trigonal Ti2NbRu6Al3 (space group P-3m1, #164), neutral Al on the Ti site, 36-site supercell, all Δμ = 0 relative to the elemental phases; HSE (remark: doubtful: it includes the strain energy of another functional's geometry); formation energy 0.46 eV
rhombohedral ordered In0.4Ga0.6As0.2Sb0.8 (space group R3m, #160); PET-MAD-S 1.6 (machine-learned potential); formation energy -0.25 eV/atom
trigonal Ga12Al6ON14As3 (space group P31m, #157); GGA-PBEsol; density of states within about 0.4 eV of the Fermi level 0.189 states/eV per atom
RuPdGa2 (space group Fm-3m); HSE; density of states within about 0.4 eV of the Fermi level 0.326 states/eV per atom
tetragonal Cs2GeCl5Br (space group I4mm, #107), (100)-oriented surface, film 14.7 angstroms in thickness; DFT-LDA; ionization energy 6.85 eV
trigonal ordered In0.375Ga0.625Se0.75S0.25 (space group P3m1, #156), neutral S on the In site (site 1 of 3), periodic cell with 48 atoms; r²SCAN+rVV10; computed widest gap near the Fermi level 0.706 eV; computed gap between filled and empty levels 0.000 eV
orthorhombic Si5C (space group Cmc2_1, #36), neutral C vacancy defect, periodic cell with 60 atoms; BEEF-vdW; density of states within about 0.4 eV of the Fermi level 0.077 states/eV per atom
cubic TiMn2Al (space group Fm-3m, #225), neutral Mn on the Ti site, periodic cell with 32 atoms; DFT-LDA (remark: doubtful: the run may have ended in a false, metastable or unconverged electronic or spin state); density of states within about 0.4 eV of the Fermi level 0.970 states/eV per atom; spin polarisation near the Fermi level -51.91 %; net spin moment of the cell 22.86 μB; largest spin moment on one atom 1.599 μB
hexagonal TiGe2 (titanium digermanide) (space group P6_222, #180); DFT-LDA; formation energy -0.47 eV/atom
Nb5Se4 (space group I4/m), W substituting for Nb (12-fold site), 1 in 15; r²SCAN; substitution energy 1.30 eV
tetragonal ordered Mg0.5Zn0.5Pd (space group P4/mmm, #123); HSE; bulk modulus 121 GPa
tetragonal Fe3PtNi4 (space group I4/mmm, #139), neutral Pt vacancy defect, periodic cell with 32 atoms; PBEsol+DMFT; largest lasting moment of a d shell in the paramagnet 2.621 μB; largest instantaneous moment of a d shell 2.818 μB
tetragonal ZnSe (zinc selenide) (space group P4_2/mnm, #136), (101)-oriented surface, film 10.4 angstroms in thickness; GGA-PBEsol; ionization energy 5.75 eV; vs experiment: ZnSe (F-43m): ionisation energy = 6.82 eV (vacuum-cleaved surface)
tetragonal ordered Mg0.5Zn0.5O (space group P4/nmm, #129), (100)-oriented surface, film 4.5 angstroms in thickness; HISS; electron affinity 3.34 eV
triclinic NbS2F2 (space group P-1, #2), two-dimensional crystal, 1 layer thick; r²SCAN+D3(BJ)-ATM+SOC; electron affinity 3.80 eV
tetragonal MgLa2Al7 (space group P-4m2, #115), Ga-for-Al substitution (site 1 of 5), 1/28 substitution; optB88-vdW (remark: doubtful: it includes the strain energy of another functional's geometry); substitution energy -0.01 eV
rhombohedral Ta2VFe3 (space group R-3m, #166), Zr-for-vanadium substitution, 1/4 substitution; PET-OMat-S (machine-learned potential); substitution energy 1.37 eV
SrIrIn2Ga2 (space group Pmma), (001) surface, 7.3 Å film; r²SCAN (remark: doubtful); density of states within about 0.2 eV of the Fermi level 0.837 states/eV per atom
BaPt2P2 (space group I4/mmm), neutral P-on-Pt antisite, 25-atom cell; r²SCAN-L; density of states within about 0.4 eV of the Fermi level 0.356 states/eV per atom
Zr5Cu2Al (space group I4/mmm); PET-MAD-S 1.6 (machine-learned potential); formation energy -0.21 eV/atom
orthorhombic Pd3Bi (space group Pmma, #51), (100)-oriented surface, film 21.1 angstroms in thickness; GGA-PBEsol; surface energy 1.07 J/m2
tetragonal Y4Ag3Zn (space group P4/mmm, #123), (110)-oriented surface, film 10.1 angstroms in thickness; r²SCAN+D3(BJ); density of states within about 0.2 eV of the Fermi level 0.867 states/eV per atom
Heusler VNi2Ga, (110)-oriented surface, film 4.0 angstroms in thickness; HSE; work function 4.86 eV
trigonal ordered Hf0.8Ti0.2S2 (space group P-3m1, #164), neutral S vacancy defect (site 3 of 5), 45-site supercell, all Δμ = 0 relative to the elemental phases; r²SCAN+D3(BJ); formation energy 4.54 eV
hexagonal WAl5 (space group P6_322, #182), Re-for-W substitution, with 25% rhenium; r²SCAN; lattice constant a 4.860 Å; lattice constant c 8.801 Å; mean distance from the doped site to its 12 nearest neighbours 2.755 Å; change in volume per atom -0.726 %
tetragonal AgCuCdGeSe4 (space group I-4, #82), Tl-for-Cd substitution, 1/4 substitution; GGA-PBEsol; substitution energy 0.89 eV
orthorhombic RuNi3Si8 (space group Fmmm, #69), In-for-Si substitution, 1/16 substitution; HSE (remark: doubtful: it includes the strain energy of another functional's geometry); substitution energy 1.31 eV
La4RhIn (space group C2/c), (001) surface, 11.2 Å film; HISS (remark: doubtful: it includes the strain energy of another functional's geometry); surface energy 0.83 J/m2
KHBr2 (space group P63/mmc), (11-20) surface, 10.2 Å film; r²SCAN+rVV10; computed band gap 5.17 eV
tetragonal Sc3Ir2Zn (space group P4/mmm, #123), (101)-oriented surface, film 9.1 angstroms in thickness; r²SCAN+D3(BJ)-ATM; work function 3.60 eV
Na6H2ClF3 (space group Cm); r²SCAN; mean electron effective mass 0.53 m_e
trigonal Zr3Se2Te4 (space group P-3m1, #164), As-for-Se substitution, 1/8 substitution; HSE06+D3(BJ); substitution energy 1.74 eV